Computed values

## double perovskite Sr2SmNbO6
r2SCAN results
modulus of rigidity: 71.3 GPa
Young's modulus of elasticity: 183 GPa
negative ratio of transverse to axial strain: 0.29
crystal density: 5.88 g/cm³
B: 143 GPa
elastic anisotropy index Aᵁ: 0.20

## tetragonal Au4 La1 Zn2 (I4/mmm)
r2SCAN results
per-atom electron population of the occupied Zn(3d) states: 10
EF-referenced center of mass of the occupied Zn 3d partial DOS: -7.61 eV